DFT (LDA) predicts that a 2D sheet of vanadium diselenide (VSe2) in P-3m1 (1L) (remark: not the ground state) has a density of electronic states g(E) within roughly 0.2 eV on either side of the Fermi level of 0.844 states/eV per atom, a maximum spin magnetic moment on a single atom of 0.088 Bohr magnetons and an electron spin polarization in an energy window around EF of -9.74 %.
DFT-PBE gives the (10-10) surface of Ta2NbN3 in P-62m (9.0 Å film) a density of electronic states g(E) within roughly 0.2 eV on either side of the Fermi level of 0.490 states/eV per atom.
PBE+U gives a (010)-oriented TiNbO4 surface in Cmmm (film thickness 10.1 Å) a density of electronic states g(E) within roughly 0.2 eV on either side of the Fermi level of 0.495 states/eV per atom.
PBE+D3(BJ) gives the (001) surface of In in I4/mmm (4.3 Å film) (remark: doubtful) a density of electronic states g(E) within roughly 0.2 eV on either side of the Fermi level of 0.737 states/eV per atom.
RPBE predicts that a (110)-oriented TiWCr2C2 surface in P4mm (film thickness 8.5 Å) (remark: doubtful) has a density of electronic states g(E) within roughly 0.2 eV on either side of the Fermi level of 0.693 states/eV per atom.
DFT-PBEsol predicts that a (010) slab of Zn2Al3 (around 14 Å thick, {110} surface in the parent cubic setting) (remark: doubtful) has a density of electronic states g(E) within roughly 0.2 eV on either side of the Fermi level of 0.348 states/eV per atom.
DFT-PBEsol gives a (010)-oriented Hf2ZrWC4 surface in C2/m (film thickness 4.8 Å) a density of electronic states g(E) within roughly 0.2 eV on either side of the Fermi level of 0.430 states/eV per atom.
r²SCAN+SOC gives the (110) surface of Zr2CN in P4/mmm (9.2 Å film) a density of electronic states g(E) within roughly 0.2 eV on either side of the Fermi level of 0.185 states/eV per atom.
DFT-PBEsol predicts that ordered W0.5Mo0.5N in Imm2 has a density of electronic states g(E) within roughly 0.2 eV on either side of the Fermi level of 0.516 states/eV per atom and an average Fermi velocity of 5.923 10⁵ m/s.
DFT-PBEsol gives a (10-10) slab of palladium ditelluride (PdTe2) (thickness ≈ 10 Å) (remark: doubtful) a density of electronic states g(E) within roughly 0.2 eV on either side of the Fermi level of 0.286 states/eV per atom.
DFT (r2SCAN) predicts that a (010)-oriented ordered Hf0.5Ti0.5Si2 surface in Amm2 (film thickness 3.6 Å) has a density of electronic states g(E) within roughly 0.2 eV on either side of the Fermi level of 0.705 states/eV per atom.
DFT-PBE gives a (111)-oriented delta-titanium hydride surface in Fm-3m (film thickness 7.7 Å) a density of electronic states g(E) within roughly 0.2 eV on either side of the Fermi level of 0.762 states/eV per atom.
DFT (LDA) predicts that a 2D sheet of BiMoN3 in P4mm (1L) has a density of electronic states g(E) within roughly 0.2 eV on either side of the Fermi level of 0.093 states/eV per atom.
DFT (r2SCAN) gives L10 NiCu in P4/mmm a density of electronic states g(E) within roughly 0.2 eV on either side of the Fermi level of 1.215 states/eV per atom and an average Fermi velocity of 2.861 10⁵ m/s.
r²SCAN+rVV10 predicts that a (110)-oriented B2 ScAg surface (film thickness 7.3 Å) has a density of electronic states g(E) within roughly 0.2 eV on either side of the Fermi level of 1.088 states/eV per atom.
DFT-PBEsol gives a (001) slab of chromium monoboride (CrB) (approx. thickness 9 Å, W instead of the outermost Cr) a density of electronic states g(E) within roughly 0.2 eV on either side of the Fermi level of 0.755 states/eV per atom.